Pca2_1 Hf0.5Zr0.5O2 (100) slab in vacuum (6 cation layers), polar axis c, Hf and Zr in alternate planes, 1×2 cell, bare, doped with 1 Sr for Hf and 1 O vacancy per 51 Å² cell, dopants in the second cation layer at the face with the lower vacuum level before doping
functional: LDA on r2SCAN+rVV10 geometries
remark: not checked against measurements; includes a lasting rearrangement of the host
solution energy (taking up rock-salt SrO and giving off monoclinic HfO2): 0.190 eV per Sr
change on doping in the vacuum-level step (face with the higher vacuum level before doping minus face with the lower vacuum level before doping): 0.33 eV